Simulation summary

| Formula | Space group | Functional | Result | measured |
|---|---|---|---|---|
| LiZr2N3 | Immm | DFT (r2SCAN) | density 5.47 g/cm³ | - |
| KScO2 | R-3m | DFT (r2SCAN) | density 3.53 g/cm³; cohesive energy 5.66 eV/atom | density = 3.46 g/cm³ (α-NaFeO2 type, powder) |
| Cd2AuInSe4 | I-4 | r2SCAN+rVV10 | density 6.37 g/cm³; energy above competing phases 72 meV/atom; cohesive energy 3.01 eV/atom | - |
| Cu2UO2(PO4)2 | C2/m | DFT (r2SCAN) | density 4.97 g/cm³; energy above competing phases -41 meV/atom; cohesive energy 5.46 eV/atom | - |
| Li2Fe3RuO8 | C2/m | r2SCAN+U | density 4.74 g/cm³; energy above competing phases 37 meV/atom | - |
| beta-trisilicon tetranitride | - | DFT (PBE) | density 3.13 g/cm³; energy above competing phases -462 meV/atom; cohesive energy 6.03 eV/atom | density = 3200 kg/m³, or 3.2 g/cm³ (β); Si3N4 (α, P31c): cohesive energy = 3993.2 kJ/mol |
| beryllium telluride (BeTe) | P4_2/mnm | DFT (r2SCAN) | density 4.77 g/cm³; energy above competing phases 70 meV/atom; cohesive energy 3.43 eV/atom | BeTe (F-43m): cohesive energy = 661 kJ/mol, or 3.43 eV per atom (heats of formation); BeTe (zincblende, F-43m): density = 5.09 g/cm³ (calculated (X-ray) density) |
| CsVF3 | P6_3/mmc | PBE+U | density 4.03 g/cm³ | - |
| FeOF | P21/c | r2SCAN+U | density 4.51 g/cm³; energy above competing phases 10 meV/atom | FeOF (rutile, P42/mnm): density = 4.55 g/cm³ (single crystal, X-ray density, X-ray cell) |
| Na5Au(CO3)3 | P-1 | DFT (r2SCAN) | density 3.48 g/cm³; cohesive energy 4.82 eV/atom | - |
| Sn3Ge5O12 | R3 | DFT (r2SCAN) | density 5.03 g/cm³; energy above competing phases 21 meV/atom; cohesive energy 4.80 eV/atom | - |
| Np2ScIr3 | P6_3/mmc | DFT (r2SCAN) | density 15.86 g/cm³; energy above competing phases 79 meV/atom; cohesive energy 6.48 eV/atom; states at Fermi level 0.51 per eV per atom | - |
| FeVMoO7 | P-1 | DFT (PBE) | density 3.53 g/cm³; energy above competing phases -13 meV/atom; cohesive energy 5.76 eV/atom | - |
| beryllium phosphinate (Be(H2PO2)2) | P4_12_12 | r2SCAN+rVV10 | density 1.94 g/cm³; energy above competing phases 32 meV/atom; cohesive energy 4.35 eV/atom | - |
| double perovskite Ca2CoTeO6 | - | r2SCAN+U | density 5.11 g/cm³; energy above competing phases -18 meV/atom | - |
| HfFeP | Pnma | DFT (r2SCAN) | density 10.45 g/cm³; energy above competing phases 2 meV/atom; cohesive energy 5.76 eV/atom; states at Fermi level 0.39 per eV per atom | - |